Calculated properties

Crystal, Space group, Case, Method, Remark, Highest Γ-point phonon frequency [cm^-1], measured
CdKSbCl₆, P312, ε_biax = -3% in the (0001) plane, r²SCAN, without LO-TO splitting, 253, -
Cu4Zn2SiGeS8, Pm, on the lattice of Cu4Cd2SiGeS8, SevenNet-l3i5 (machine-learned potential), without LO-TO splitting, 446, -
PbMnSeTe, Pmn2₁, -, rVV10, not the ground state; without LO-TO splitting, 204, -
WC-type TaC, -, -, HSE, without LO-TO splitting, 512, -
Ba4Hf3SnO12, P4/mmm, -, r²SCAN, without LO-TO splitting, 731, -
ordered Mg₀.₅Cd₀.₅SnPAs, P1, -, HSEsol, without LO-TO splitting, 363, -
RuHf₂N₃, Immm, -, HSE, without LO-TO splitting, 644, -
Hg₃Mn₅S₈, P3m1, -, GGA-PBEsol, not the ground state; without LO-TO splitting, 305, -
Ni₂MoMgC, P4/mmm, -, GGA-PBEsol, without LO-TO splitting, 612, -
NiAs-type SnPt, -, ε_biax = -1.5% in the (0001) plane, PET-OMat-S (machine-learned potential), without LO-TO splitting, 175, -
Sc₂Sr₃O₆, I4/mmm, -, rigid-ion Morse (force field), without LO-TO splitting, 750, -
BeO, P63/m, at 4.5 GPa, r²SCAN, without LO-TO splitting, 1086, "BeO (bromellite, P63mc) at ambient pressure: highest zone-centre phonon = 1097 cm⁻¹ (Raman)"